| Crystal | Symmetry | Case | Functional | PAW-sphere p spin population of the atom [electrons] |
|---|---|---|---|---|
| alpha-quartz SiO₂ | P3₂21, no. 154 | phosphorus–vacancy complex (P_{Si}–V_{Si}), charge 0, spin 1/2, about C1 symmetry, nucleus: O with 1 O at 1.33 Å, part of the defect and with the most spin | HSE06 | 0.599 |
| baddeleyite-type HfO₂ | - | carbon–fluorine complex (C_{O}–F_{O}), charge +2, spin 1/2, on the O site with 3 Hf at a mean 2.08 Å and the O site with 3 Hf at a mean 2.08 Å, about C1 symmetry, nucleus: O with 1 C at 1.45 Å and 3 Hf at 2.20 to 2.21 Å, 1.45 Å from the atom with the most spin | HSE06 | 0.047 |